formula	case	functional	remark	C 1s binding energy (referenced to the vacuum level of the adsorbate-free surface, calibrated to one measured line) [eV]
α-cristobalite SiO2(101) with 2.4 OSiMe3 and 2.4 OH per nm²	C atom (in C2H2; bonded to H and C, and to C of the surface) of reacted C2H2 (turned into C3H5 (with CH3 from the slab, on Si)), coverage 0.61 per nm²	PBEsol ΔSCF on r2SCAN+rVV10 geometries	its lab check passed, but had no case like this; one of several forms of this termination; other products may be lower	289.28
(2×1)-reconstructed Si(100) surface with each dimer atom capped by one F	C atom (bonded to 3 H and Al; C-Al 1.97 Å; one of 2 alike) of intact adsorbed AlMe3, adsorbate coverage of 0.85 per nm²	PBEsol ΔSCF on r2SCAN+rVV10 geometries	its lab check passed, but had no case like this; at best metastable, as a reacted form is lower	288.25
bare r-TiO2(110) (rutile phase)	C atom (in C3H9Si; bonded to 3 H and Si; C-Si 1.88 Å) of reacted SiMe3Cl (split into C3H9Si (on O) and Cl (on Ti)), adsorbate coverage of 0.87 per nm²	PBEsol ΔSCF on r2SCAN+rVV10 geometries	its lab check passed, but had no case like this; other products may be lower	289.52
hydroxylated (0001) surface of α-Al2O3 with a bridging OH density of 15.3 nm⁻²	C atom (in a molecule with no bond to the surface; bonded to 2 H, O and C) of intact adsorbed SiMe3(OEt), adsorbate coverage of 0.73 per nm²	r2SCAN ΔSCF on r2SCAN+rVV10 geometries	its lab check passed, but had no case like this	291.26